{"formula": "Rb2VF4", "sg": "I4/mmm", "xc": "r2SCAN", "formation energy [eV per atom]": -3.0}
{"formula": "Pt2HfIn", "sg": "Fm-3m", "xc": "r2SCAN", "formation energy [eV per atom]": -0.9}
{"formula": "TlCuThSe3", "sg": "Cmcm", "xc": "r2SCAN", "formation energy [eV per atom]": -1.2}
{"formula": "zircon-type thulium vanadate", "xc": "r2SCAN", "formation energy [eV per atom]": -3.3}
{"formula": "K₂WSe₄ (potassium tetraselenotungstate)", "sg": "Pnma", "xc": "r2SCAN+rVV10", "formation energy [eV per atom]": -0.9}
{"formula": "PrLuO3", "sg": "Pnma", "xc": "r2SCAN+rVV10", "formation energy [eV per atom]": -3.8}
{"formula": "Ga₂ScTe₄", "sg": "R3̄m", "xc": "r2SCAN+rVV10", "formation energy [eV per atom]": -0.7}
{"formula": "GaGd", "sg": "Cmcm", "xc": "r2SCAN", "formation energy [eV per atom]": -0.7}
{"formula": "Ba₅Nb₂O₁₁", "sg": "C2/c", "xc": "HSE06", "formation energy [eV per atom]": -2.8}
{"formula": "In₂CuPS₂", "sg": "I4̄m2", "xc": "r2SCAN", "formation energy [eV per atom]": -0.5}
{"formula": "Ga₈Os₃Lu₃Sb", "sg": "Pm3̄m", "xc": "r2SCAN", "formation energy [eV per atom]": -0.5}
{"formula": "Ti₂ZnMgO₆", "sg": "R3", "xc": "r2SCAN", "formation energy [eV per atom]": -3.0}
{"formula": "TaLaBa₂O₆", "sg": "C2/m", "xc": "r2SCAN0", "formation energy [eV per atom]": -3.4}
{"formula": "Ag2ZnIn2S5", "sg": "Cm", "xc": "HSE06", "formation energy [eV per atom]": -0.6}
{"formula": "Be2Ge2As3P", "sg": "C2", "xc": "HSE06", "formation energy [eV per atom]": -0.3}
{"formula": "Sc₃K₂Te₆", "sg": "C2/m", "xc": "r2SCAN+rVV10", "formation energy [eV per atom]": -1.4}
{"formula": "PbRh₂Th₂", "sg": "P4/mbm", "xc": "r2SCAN", "formation energy [eV per atom]": -0.9}
{"formula": "Mg3CuGa3", "sg": "C2/m", "xc": "r2SCAN", "formation energy [eV per atom]": -0.2}
{"formula": "CuNi9O10", "sg": "P-1", "xc": "r2SCAN+U", "formation energy [eV per atom]": -1.2}
{"formula": "B-niobium pentoxide", "xc": "r2SCAN", "formation energy [eV per atom]": -2.9, "observed": "Nb2O5 (phase not stated): formation enthalpy -1910 kJ/mol (298 K)"}
{"formula": "Bi₂Ge₂Se₅", "sg": "P3̄m1", "xc": "r2SCAN+D4", "formation energy [eV per atom]": -0.3}
{"formula": "BaZnAsF", "sg": "P4/nmm", "xc": "r2SCAN", "formation energy [eV per atom]": -2.1}
{"formula": "GaMgF₅", "sg": "C222₁", "xc": "r2SCAN", "formation energy [eV per atom]": -3.3}
{"formula": "Nb3P2", "sg": "P4/m", "xc": "r2SCAN+rVV10", "formation energy [eV per atom]": -1.0}